With MS-PBEl, we obtain for TiTa2NbMo4 (R-3m, no. 166) a density of states N(E) averaged over approximately EF ± 0.4 eV of 0.973 states/eV per atom.
Calculations on the Cl_O defect (site 2 of 3) in Ba3Ru2O7 (I4/mmm, no. 139) (7.14% Cl doping) with DFT (PBEsol) yield a density of states N(E) averaged over approximately EF ± 0.4 eV of 0.599 states/eV per atom, a spin polarization P close to the Fermi level of 2.42 %, a net spin magnetic moment per cell of 1.911 μB and a maximum atom-resolved spin moment of 1.006 μB.
With r2SCAN+D3(BJ)-ATM, we obtain for the neutral V_Rh defect (site 2 of 3) in La2YRh4Sb3 (P-4m2, no. 115) (30-atom host supercell) a density of states N(E) averaged over approximately EF ± 0.4 eV of 0.645 states/eV per atom.
Calculations on the Au_Pt defect (site 2 of 2) in RhPt4Pd7 (P-3m1, no. 164) (25% Au doping) with DFT-LDA yield a density of states N(E) averaged over approximately EF ± 0.4 eV of 1.578 states/eV per atom.